crystal	space group	functional	bulk modulus B [GPa]
YPtIn<sub>5</sub>	P4/mmm	DFT-r2SCAN	76
C12H14Br2I4N2Pb	P21/c	r²SCAN+rVV10	13
Cs<sub>2</sub>Pt<sub>3</sub>S<sub>4</sub>	Fmmm	r²SCAN+rVV10	32
ScFe<sub>2</sub>CP	Cmcm	DFT-r2SCAN	146
ScAu2Ga	P63/mmc	DFT-r2SCAN	124
Rh<sub>6</sub>CuAl<sub>5</sub>	Cmmm	DFT-r2SCAN	215
GeSeS	P21/c	r²SCAN+rVV10	18
Hf2MoPt	Fm-3m	DFT-r2SCAN	189
Na<sub>14</sub>LiBa<sub>14</sub>N<sub>6</sub>	Fm-3m	DFT-r2SCAN	7
Ca<sub>2</sub>La<sub>3</sub>Sb<sub>3</sub>	P6<sub>3</sub>/mcm	r²SCAN+rVV10	51
Sr<sub>4</sub>Al<sub>3</sub>Ge	Pmm2	DFT-r2SCAN	32
CoSbS<sub>2</sub>	R-3m	DFT-r2SCAN	95
FePdIrO6	P-31c	r²SCAN+U	189
B<sub>4</sub>TeO<sub>8</sub>	C2/c	DFT-r2SCAN	138
La<sub>2</sub>InGe<sub>2</sub>	P4/mbm	DFT-r2SCAN	61
TiMnGaC	P-3m1	DFT-r2SCAN	150